Calculated properties

CrAg2O2, (10-10)-oriented film, ca. 10 Å thick, outermost silver exchanged for gold
functional: vdW-DF-cx
magnetic moment per atom: 0.52 μ_B/atom

monoclinic ZnLi2GeSe4 (space group Pc, no. 7), Li-site Ni (site 1 of 2), 1 in every 8 substituted
functional: PET-OMat-S (machine-learned potential)
substitutional energy: 2.49 eV

monoclinic ZnCd2Mg2S5 (space group Cm, no. 8), Zn-site Cu, 1 in every 5 substituted
functional: B3PW91
calculated widest band gap in the vicinity of the Fermi level: 1.688 eV
calculated E_LUMO − E_HOMO: 1.613 eV
cell spin magnetic moment: 1 μ_B
largest on-site spin moment: 0.504 μ_B

NaCl-type barium polonide
functional: WC
calculated band gap: 1.38 eV

tetragonal CoFeTa4(100) surface (space group I422, no. 97), 6.0 Å thin film
functional: HSE06 hybrid DFT
vacuum work function: 3.35 eV

hexagonal WGe2 (tungsten digermanide) (space group P6222, no. 180)
functional: MS0
volume per atom: 14.9 A^3/atom

monoclinic IrZr2P(010) surface (space group P21/m, no. 11), 7.6 Å thin film
functional: r2SCAN meta-GGA
density of states within about 0.2 eV of the Fermi energy: 0.660 states/eV per atom

BaHfN2 (space group P4/nmm), Ta substituting for Hf, 1 in 8
functional: r2SCAN+rVV10
substitutional energy: 1.50 eV

tetragonal Ru3Ta5 (space group P4/mmm, no. 123)
functional: MACE-MPA-0 (machine-learned potential)
remark: without LO-TO splitting
highest Γ-point phonon frequency: 178 1/cm

cubic AuBa2P(110) surface (space group Fm-3m, no. 225), 13.8 Å thin film
functional: DFT (PBEsol)
EA: 2.49 eV

orthorhombic Li2FrAs(010) surface (space group Pmmn, no. 59), 14.1 Å thin film
functional: r2SCAN+D3(BJ)+SOC
surface energy per unit area: 0.45 J/m²

rhombohedral Al4RhYGe2 (space group R-3m, no. 166)
functional: PET-OMAD-S (machine-learned potential)
lowest q = 0 optical phonon frequency ν_opt (minus sign if imaginary): 86.85 1/cm

triclinic Zn7CdS6Se2 (space group P1, no. 1), neutral vacancy on the Zn sublattice (site 5 of 7), relative to the pure elements, supercell of 32 atoms
functional: DFT (PBEsol)
remark: doubtful
defect formation energy: 3.32 eV

monoclinic Nb5Ta6 (space group C2/m, no. 12), neutral vacancy on the Nb sublattice (next to 3 Nb and 5 Ta), 33 atoms/cell
functional: DFT (PBEsol)
density of states within about 0.4 eV of the Fermi energy: 1.295 states/eV per atom

PdCu2Al (space group F-43m), (110) surface, 6.3 Å film
functional: TM
remark: doubtful: it includes the strain energy of another functional's geometry
surface energy per unit area: 1.88 J/m²

tetragonal Zn2Pd3Ti(110) surface (space group P4/mmm, no. 123), 8.1 Å thin film
functional: BEEF-vdW
density of states within about 0.2 eV of the Fermi energy: 0.655 states/eV per atom
spin polarization around the Fermi energy: 11.12 %
largest on-site spin moment: 0.812 μ_B

Al2Cu3Au2, (001)-oriented film, roughly 13 angstroms thick, using the ordered phase's crystallographic axes, outermost aluminum atoms replaced by gallium
functional: DFT (PBEsol)
calculated band gap: 0.00 eV

orthorhombic CoTeO3 (cobalt(II) tellurite) (space group Pnma, no. 62), (001) facet, 10.5 Å thin film
functional: PBEsol+DMFT
remark: not the ground state
largest screened d-shell local moment in the paramagnetic phase: 2.889 μ_B
largest instantaneous d-shell magnetic moment: 2.912 μ_B

monoclinic SnSi10C (space group Pm, no. 6), Si-site Al (site 10 of 10), 1 in every 40 substituted
functional: GAM
calculated E_LUMO − E_HOMO: 0.000 eV

trigonal ZnCd3S3Te (space group P3m1, no. 156), Zn-site Ga, 1 in every 4 substituted
functional: HSEsol
remark: doubtful
cell spin magnetic moment: 0.500 μ_B
largest on-site spin moment: 0.163 μ_B

cubic In2Hf6S (space group Fm-3m, no. 225), In-site Sn, 1 in every 8 substituted
functional: HSE06 hybrid DFT
remark: doubtful: it includes the strain energy of another functional's geometry
substitutional energy: -0.09 eV

PtNi3CuAl3 (space group P4mm)
functional: r2SCAN+rVV10
density of states within about 0.4 eV of the Fermi energy: 0.409 states/eV per atom

monoclinic HfCu2Se3 (space group P21/m, no. 11), 2D form, 2L
functional: r2SCAN+D3(BJ)
VBM depth below vacuum: 4.95 eV

hexagonal AlZr4C2Sb (space group P-6m2, no. 187), neutral Zr on the Sb site, 32 atoms/cell
functional: BEEF-vdW
density of states within about 0.4 eV of the Fermi energy: 0.514 states/eV per atom